First-principles data

At the HSE06 hybrid DFT level, the carbon-vacancy pair (C_Al–V_O) in alpha-Al2O3 (R-3c) (charge 0, spin 1/2, about C1 symmetry, nucleus: Al with 5 O at 1.85 to 2.00 Å and 1 C at 2.23 Å, 2.23 Å from the atom with the most spin) (remark: this charge is never the stable one; the isotropic part lacks core polarization) shows an isotropic ²⁷Al hyperfine coupling a of 75.8 MHz and an axial ²⁷Al hyperfine coupling b (A∥ = a + 2b) of 7.35 MHz.